{"compound": "two-atom system of uncharged Mg and Tc in free space", "system": "lowest-lying state found, central collision (b = 0), energy in the centre-of-mass frame", "method": "scalar-relativistic PBE0", "remark": "not checked against measurements", "distance of closest approach (at 1000 eV) [Å]": 0.502, "distance of closest approach (at 3000 eV) [Å]": 0.332}
{"compound": "two-atom system of uncharged Sn and Sb in free space", "system": "lowest-lying state found, central collision (b = 0), energy in the centre-of-mass frame", "method": "scalar-relativistic r2SCAN", "remark": "not checked against measurements", "distance of closest approach (at 1000 eV) [Å]": 0.732, "distance of closest approach (at 3000 eV) [Å]": 0.529}
{"compound": "an isolated pair of neutral Fe and Zr atoms", "system": "lowest electronic state found, head-on collision, by centre-of-mass energy", "method": "scalar-relativistic ωB97M-V", "remark": "not checked against measurements", "distance of closest approach (at 1000 eV) [Å]": 0.590, "distance of closest approach (at 3000 eV) [Å]": 0.410}
{"compound": "two-atom system of uncharged Mg and K in free space", "system": "lowest-lying state found, central collision (b = 0), energy in the centre-of-mass frame", "method": "scalar-relativistic LDA", "remark": "not checked against measurements", "distance of closest approach (at 1 eV) [Å]": 2.495, "distance of closest approach (at 3 eV) [Å]": 2.060, "distance of closest approach (at 10 eV) [Å]": 1.569, "distance of closest approach (at 30 eV) [Å]": 1.241, "distance of closest approach (at 100 eV) [Å]": 0.897, "distance of closest approach (at 300 eV) [Å]": 0.623}
{"compound": "two-atom system of uncharged Sc and Pb in free space", "system": "lowest-lying state found, central collision (b = 0), energy in the centre-of-mass frame", "method": "scalar-relativistic LDA", "remark": "not checked against measurements", "distance of closest approach (at 300 eV) [Å]": 0.890, "distance of closest approach (at 1000 eV) [Å]": 0.648, "distance of closest approach (at 3000 eV) [Å]": 0.4584}
{"compound": "two-atom system of uncharged Li and Kr in free space", "system": "lowest-lying state found, central collision (b = 0), energy in the centre-of-mass frame", "method": "scalar-relativistic LDA", "remark": "not checked against measurements", "distance of closest approach (at 1 eV) [Å]": 1.887, "distance of closest approach (at 3 eV) [Å]": 1.625, "distance of closest approach (at 10 eV) [Å]": 1.323, "distance of closest approach (at 30 eV) [Å]": 1.027, "distance of closest approach (at 100 eV) [Å]": 0.706, "distance of closest approach (at 300 eV) [Å]": 0.4868}
{"compound": "two-atom system of uncharged Rh and Ba in free space", "system": "lowest-lying state found, central collision (b = 0), energy in the centre-of-mass frame", "method": "scalar-relativistic MP2", "remark": "not checked against measurements; less sure, as one determinant describes the pair poorly", "distance of closest approach (at 1000 eV) [Å]": 0.721}
{"compound": "two-atom system of uncharged Pd and Ag in free space", "system": "lowest-lying state found, central collision (b = 0), energy in the centre-of-mass frame", "method": "scalar-relativistic MP2", "remark": "not checked against measurements", "distance of closest approach (at 3 eV) [Å]": 1.915, "distance of closest approach (at 10 eV) [Å]": 1.697, "distance of closest approach (at 100 eV) [Å]": 1.193}
{"compound": "two-atom system of uncharged Zn and Mo in free space", "system": "lowest-lying state found, central collision (b = 0), energy in the centre-of-mass frame", "method": "scalar-relativistic Hartree-Fock", "remark": "not checked against measurements", "distance of closest approach (at 1 eV) [Å]": 2.360, "distance of closest approach (at 3 eV) [Å]": 2.051, "distance of closest approach (at 10 eV) [Å]": 1.700, "distance of closest approach (at 30 eV) [Å]": 1.392, "distance of closest approach (at 100 eV) [Å]": 1.075, "distance of closest approach (at 300 eV) [Å]": 0.826}
{"compound": "an isolated pair of neutral Sr and Ta atoms", "system": "lowest electronic state found, head-on collision, by centre-of-mass energy", "method": "scalar-relativistic CCSD(T)", "remark": "not checked against measurements; lacks spin-orbit coupling, which matters here", "distance of closest approach (at 10 eV) [Å]": 1.755, "distance of closest approach (at 30 eV) [Å]": 1.485, "distance of closest approach (at 100 eV) [Å]": 1.189}
{"compound": "two-atom system of uncharged Cr and W in free space", "system": "lowest-lying state found, central collision (b = 0), energy in the centre-of-mass frame", "method": "scalar-relativistic r2SCAN", "remark": "not checked against measurements", "distance of closest approach (at 300 eV) [Å]": 0.836, "distance of closest approach (at 1000 eV) [Å]": 0.630, "distance of closest approach (at 3000 eV) [Å]": 0.4543}
{"compound": "two-atom system of uncharged B and Rb in free space", "system": "lowest-lying state found, central collision (b = 0), energy in the centre-of-mass frame", "method": "scalar-relativistic r2SCAN", "remark": "not checked against measurements", "distance of closest approach (at 1 eV) [Å]": 1.883, "distance of closest approach (at 3 eV) [Å]": 1.673, "distance of closest approach (at 10 eV) [Å]": 1.363, "distance of closest approach (at 30 eV) [Å]": 1.094, "distance of closest approach (at 100 eV) [Å]": 0.817, "distance of closest approach (at 300 eV) [Å]": 0.571}
{"compound": "two-atom system of uncharged Cl and Cu in free space", "system": "lowest-lying state found, central collision (b = 0), energy in the centre-of-mass frame", "method": "scalar-relativistic Hartree-Fock", "remark": "not checked against measurements", "distance of closest approach (at 1000 eV) [Å]": 0.4912, "distance of closest approach (at 3000 eV) [Å]": 0.3276}
{"compound": "two-atom system of uncharged Cu and Ta in free space", "system": "lowest-lying state found, central collision (b = 0), energy in the centre-of-mass frame", "method": "scalar-relativistic LDA", "remark": "not checked against measurements; lacks spin-orbit coupling, which matters here", "distance of closest approach (at 1 eV) [Å]": 1.751, "distance of closest approach (at 3 eV) [Å]": 1.669, "distance of closest approach (at 10 eV) [Å]": 1.506, "distance of closest approach (at 30 eV) [Å]": 1.303, "distance of closest approach (at 100 eV) [Å]": 1.067}
{"compound": "two-atom system of uncharged Fe and Cd in free space", "system": "lowest-lying state found, central collision (b = 0), energy in the centre-of-mass frame", "method": "scalar-relativistic r2SCAN", "remark": "not checked against measurements", "distance of closest approach (at 1 eV) [Å]": 2.059, "distance of closest approach (at 3 eV) [Å]": 1.884, "distance of closest approach (at 10 eV) [Å]": 1.636, "distance of closest approach (at 30 eV) [Å]": 1.377, "distance of closest approach (at 100 eV) [Å]": 1.083, "distance of closest approach (at 300 eV) [Å]": 0.832}
{"compound": "two-atom system of uncharged Mg and Cd in free space", "system": "lowest-lying state found, central collision (b = 0), energy in the centre-of-mass frame", "method": "scalar-relativistic PBE0", "remark": "not checked against measurements", "distance of closest approach (at 1000 eV) [Å]": 0.517, "distance of closest approach (at 3000 eV) [Å]": 0.3469}